Computed values

When Ba3Lu2O6 (I4/mmm) is calculated with DSH, the calculated smallest direct gap is 5.398 eV. When Al2CO (P-4m2) is calculated with GGA-PBEsol, the elastic Debye temperature is 812.6 K. We ran PET-MAD-S 1.6+D3(BJ) (machine-learned potential) on BaCaBeSb2 (Cmc2_1) (remark: without LO-TO splitting) and found that its highest zone-center phonon frequency is 380 cm⁻¹. When NbCuNi6 (Cmmm) (-1% equibiaxial strain in (001)) is calculated with HSE12, the density of states within about 0.2 eV of the Fermi level is 0.273 states/eV per atom, the energy relative to the unstrained cell is 2.464 meV/atom and the mean in-plane stress, positive in tension is -3.382 GPa. When MgTi2O4 spinel (Fd-3m) (+1% uniaxial deformation along [001]) is calculated with r²SCAN, the density of states within about 0.4 eV of the Fermi level is 0.593 states/eV per atom, the energy relative to the unstrained cell is 0.474 meV/atom and the uniaxial stress, positive in tension is 1.413 GPa. We ran PBEsol+DMFT on NiCu5 (C2/m) and found that its calculated band gap is 0.00 eV. When In5N2As3 (I-4m2) is calculated with GGA-PBEsol (remark: without LO-TO splitting), the highest zone-center phonon frequency is 467 cm⁻¹. When Nb2Zn (P4/nmm) is calculated with HSE06 (remark: without LO-TO splitting), the highest zone-center phonon frequency is 219 cm⁻¹.